{"formula": "C11H10O4", "sg": "P-1", "xc": "HSE06", "calculated bandgap [eV]": 3.6}
{"formula": "CaRuSi2", "sg": "P21/m", "xc": "r2SCAN", "average net Bader charge per Ca atom [e]": 1.38, "average net Bader charge per Ru atom [e]": -1.31, "average net Bader charge per Si atom [e]": -0.04}